Computed values

At the DFT (LDA) level, the Pd2Au2AgCu2(001) surface (space group C2/m) (17.7 Å film) shows a work function of 5.20 eV. At the MS-B86bl level, V_Zr^0 in HfZrAl4 (space group F-43m) (24-atom cell, from the pure elements) shows a formation energy of 3.27 eV. At the DFT (r2SCAN) level, the TiIrCoSi(110) surface (space group F-43m) (10.4 Å film) (remark: not the ground state) shows a mean distance to the nearest neighbour of 2.497 Å, a distance between the film's outermost nuclei of 8.584 Å and a shortest distance between two atoms of 2.412 Å. According to DFT-PBEsol, V_Te^0 (site 3 of 4) in a sheet of ReTe2 (rhenium ditelluride) (36-atom cell, Te-rich) has a formation energy of 2.52 eV. According to DFT-PBEsol, P_As^0 in Al6P3AsSb2 (space group P3m1) (48-atom cell, from the pure elements) has a formation energy of -0.20 eV. According to DFT (LDA), the Cr2As(001) surface (space group P4/nmm) (6.2 Å film) has a density of states within about 0.2 eV of the Fermi level of 0.908 states/eV per atom, a spin polarisation near the Fermi level of 55.49 % and a largest spin moment on one atom of 1.413 μB. At the PBEsol+SOC level, the SrCuMnTe3(010) surface (space group P21/m) (4.1 Å film) shows an electron affinity of 4.80 eV. According to DFT-PBEsol, Cl_O (site 3 of 3) in KLaTi2O6 (space group P4/mmm) (1 in 24) has a substitution energy of 3.08 eV. According to SCAN+rVV10, RhPtAl2 (space group Cmmm) has a density of states within about 0.4 eV of the Fermi level of 0.289 states/eV per atom. At the vdW-DF3-opt2 level, Mg2Ni3Si Laves phase shows a density of states within about 0.4 eV of the Fermi level of 0.435 states/eV per atom. According to DFT (LDA), the (001) surface of CoPS (space group P21/c) (13.3 Å film) has an electron affinity of 5.08 eV. At the DFT (r2SCAN) level, V_Ba^0 in hexagonal close-packed barium metal (36-atom cell, from the pure elements) shows a formation energy of 1.14 eV. According to hybrid DFT (HSE06), orthorhombic perovskite potassium niobium oxide has a calculated widest gap near the Fermi level of 3.615 eV and a calculated gap between filled and empty levels of 3.615 eV. At the r2SCAN+rVV10 level, Cd substituting for Zn (site 2 of 3) in Y2AgZn4Al3 (space group C222) (1 in 12) (remark: doubtful) shows a density of states within about 0.4 eV of the Fermi level of 0.352 states/eV per atom. At the hybrid DFT (HSE06) level, a (100) film of Fr4OCl2 (about 14 Å thick (on the ordered crystal's own axes)) shows a calculated smallest direct gap of 1.338 eV. According to DFT (r2SCAN), NaLi3Mn2Br4Cl4 (space group Pm) has a mean distance from Li to its 6 nearest neighbours of 2.686 Å and a mean distance from Na to its 6 nearest neighbours of 2.835 Å. According to DFT (r2SCAN), N_i^0 in Sc4In3AlN8 (space group Pm) (32-atom cell) has a largest shift of a host atom of 0.438 Å. At the DFT (r2SCAN) level, a neutral Sn-on-Si antisite (site 5 of 12) in Sn3GeSi12 (space group Cm) (32-atom cell) shows a density of states within about 0.4 eV of the Fermi level of 0.110 states/eV per atom. According to DFT (r2SCAN), BaSrAl2Nb2O10 (space group C2) (remark: doubtful) has an electron effective mass of 1.60 electron masses. At the DFT-PBEsol level, a (110) slab of HfPtNiIn (about 9 Å thick, with Cd for the outermost In) shows a density of states within about 0.2 eV of the Fermi level of 0.567 states/eV per atom. According to DFT (LDA), CaGe3S4 (space group Pm) (remark: doubtful: this method may have relaxed the cell to another structure than the given one) has a formation energy of -0.85 eV per atom. According to HISS+SOC, the (110) surface of In3P2Sb (space group Cmc21) (12.7 Å film) (remark: doubtful: it includes the strain energy of another functional's geometry) has a surface energy of 0.52 J/m². According to r2SCAN+rVV10, Mo substituting for Nb in wolframite-type ScNbO4 (space group P2/c) (1 in 4) has a net spin moment of the cell of 1 μB and a largest spin moment on one atom of 0.533 μB. According to DFT-PBEsol, Ba_i^0 in BaIrPtO6 (space group P312) (27-atom cell) (remark: doubtful: the moment doesn't fit the electron count, so bands are partly filled on this k-mesh) has a density of states within about 0.4 eV of the Fermi level of 0.549 states/eV per atom, a spin polarisation near the Fermi level of -9.54 %, a net spin moment of the cell of 3.568 μB and a largest spin moment on one atom of 0.478 μB.